Simulation summary

At the r2SCAN level, BeCuIP (Pmm2) (P = 1 GPa) shows a lattice parameter a of 3.587 Å, a b lattice parameter of 3.810 Å, a c of 5.950 Å, a density of 4.706 g/cm^3, an average nearest-neighbor distance ⟨d_NN⟩ of 2.251 Å and a mean distance d_avg of the 2 nearest atoms from the Be site of 2.135 Å. At the PBE level, Co2Sc3Si3 (Cmcm) shows a lattice parameter a of 3.929 Å, a b lattice parameter of 9.939 Å and a c of 12.83 Å. According to PBE, Mo2W (Fmmm) (biaxially strained by -1.5% in the (001) plane) has a lattice parameter a of 3.122 Å, a b lattice parameter of 4.415 Å, a c of 13.64 Å, a density of 13.28 g/cm^3, an average nearest-neighbor distance ⟨d_NN⟩ of 2.704 Å and a min. W–1NN distance of 2.704 Å. According to PBEsol, Cu3Ni3Sn2 (Pm) (P = 10 GPa) has a lattice parameter a of 4.507 Å, a b lattice parameter of 4.188 Å, a c of 5.229 Å, a density of 10.16 g/cm^3, an average nearest-neighbor distance ⟨d_NN⟩ of 2.521 Å and a min. Sn–1NN distance of 2.575 Å. At the PBE+U level, MnO7SbY2 (Imma) shows a lattice parameter a of 7.122 Å, a b lattice parameter of 7.476 Å and a c of 10.34 Å. According to PBEsol, an ultrathin sheet of HfS4V has a lattice parameter a of 3.392 Å, a b lattice parameter of 5.890 Å, an average nearest-neighbor distance ⟨d_NN⟩ of 2.401 Å and a geometric thickness (center to center of the outermost atoms) of 2.961 Å. At the PBE level, Li2MgO6Si2 (R-3) (P = 3 GPa) shows a lattice parameter a of 4.991 Å, a c of 15.15 Å, a density of 2.901 g/cm^3, an average nearest-neighbor distance ⟨d_NN⟩ of 1.716 Å, a min. Li–1NN distance of 2.014 Å and a first-shell Li bond distance (max.) of 2.014 Å. According to PBEsol, Ge2HfNi2Pd (P4mm) has a lattice parameter a of 3.727 Å, a c of 6.210 Å, a density of 10.54 g/cm^3, an average nearest-neighbor distance ⟨d_NN⟩ of 2.448 Å, a min. Pd–1NN distance of 2.539 Å and a first-shell Pd bond distance (max.) of 2.876 Å. According to PBEsol, Na2CaSnO4 (C2/m) (-1.6% biaxial strain in the (010) plane) has a lattice parameter a of 10.95 Å, a b lattice parameter of 3.279 Å, a c of 5.633 Å, a density of 4.483 g/cm^3, an average nearest-neighbor distance ⟨d_NN⟩ of 2.186 Å and a min. O–1NN distance of 2.059 Å. At the r2SCAN level, AlLa2O6Sc (P4/mmm) (P = 2 GPa) shows a lattice parameter a of 3.936 Å, a c of 7.736 Å, a density of 6.177 g/cm^3, an average nearest-neighbor distance ⟨d_NN⟩ of 2.069 Å, a min. Sc–1NN distance of 1.968 Å and a first-shell Sc bond distance (max.) of 2.061 Å. According to PBE, GeO6SnZn2 (R3) has a lattice parameter a of 5.223 Å, a c of 14.11 Å, a density of 6.248 g/cm^3 and an average nearest-neighbor distance ⟨d_NN⟩ of 1.971 Å. At the PBE level, O5TaV (C2/m) (biaxially strained by -1% in the (001) plane) shows a lattice parameter a of 8.069 Å, a b lattice parameter of 6.472 Å, a c of 8.833 Å, a density of 4.537 g/cm^3, an average nearest-neighbor distance ⟨d_NN⟩ of 1.775 Å and a min. Ta–1NN distance of 1.821 Å. At the PBE+U level, Cr5Li4O16Ti3 (Cm) shows a lattice parameter a of 10.20 Å, a b lattice parameter of 5.911 Å, a c of 9.553 Å and an angle between the a and c axes of the conventional cell of 90.20 degrees. At the PBE level, Li3SnZn (R3m) (+2.4% axial strain in the [0001] direction) shows a lattice parameter a of 4.553 Å, a c of 14.54 Å, a density of 3.910 g/cm^3, an average nearest-neighbor distance ⟨d_NN⟩ of 2.769 Å, a min. Zn–1NN distance of 2.739 Å and a first-shell Zn bond distance (max.) of 3.323 Å. At the PBE+U level, RbK3EuBr6 (R-3c) shows a lattice parameter a of 13.31 Å and a c of 16.59 Å. According to PBE, Co6Ge6Sc (P6/mmm) has a lattice parameter a of 5.051 Å, a c of 7.775 Å, a density of 8.065 g/cm^3 and an average nearest-neighbor distance ⟨d_NN⟩ of 2.454 Å. In experiments on it, a = 5.056, c = 7.799 Å (HfFe6Ge6 type).